Calculated properties

[DFT-PBEsol] YNb2B6 in P6/mmm, (10-10) facet, 18.8 Å thick film: specific surface energy = 3.94 J m⁻²
[DFT-PBEsol] α-V2O5 in Pmmn, (1 0 0) facet, 7.1 Å thick film: specific surface energy = 0.46 J m⁻²
[DFT-r2SCAN] WTiSi2C4 in P3m1, (11-20) facet, 7.9 Å thick film: specific surface energy = 2.20 J m⁻²
[DFT-PBEsol] HfAuAg in P4/nmm, (1 0 0) facet, 10.3 Å thick film: specific surface energy = 1.77 J m⁻²
[DFT-PBEsol] Au2Cu in Pnma, (100) surface, 8.3 Å film: specific surface energy = 1.32 J m⁻²
[DFT-r2SCAN] LaYBi2 in R-3m, (11-20) surface, 9.1 Å film: specific surface energy = 0.95 J m⁻²
[DFT-PBEsol] MnAl in Pmma, (1 0 0) facet, 14.9 Å thick film: specific surface energy = 1.94 J m⁻²
[PET-OMat-S (machine-learned potential)] Nb6Mn5Ru in Immm, (001) surface, 19.4 Å film: specific surface energy = 2.44 J m⁻²